Simulation summary

HfPt3 in P6_3/mmc by DFT (PBE) -> ρ 19.28 g/cc, energy above the convex hull of competing phases 31 meV per atom, energy of cohesion 6.80 eV/atom, D(EF) 0.16 per eV per atom
Li4Ni2Ga2Ge in P3m1 by r2SCAN meta-GGA -> ρ 5.24 g/cc, energy of cohesion 3.13 eV/atom, D(EF) 0.284 per eV per atom
NaPbTiOsO6 in Cm by r2SCAN meta-GGA -> ρ 7.97 g/cc, energy above the convex hull of competing phases 26 meV per atom, energy of cohesion 5.34 eV/atom, D(EF) 0.10 per eV per atom
PrAcI6 in P-6 by r2SCAN meta-GGA -> ρ 5.62 g/cc, energy above the convex hull of competing phases 21 meV per atom